Computed values

| crystal | space group | case | theory | long-time d-shell moment in the paramagnet (maximum over sites) [Bohr magnetons] | max. d-shell μ$_{inst}$ [Bohr magnetons] |
|---|---|---|---|---|---|
| CrCu$_3$ | #139 | on the lattice of CrAl3 | PBEsol+DMFT | 4.408 | 4.480 |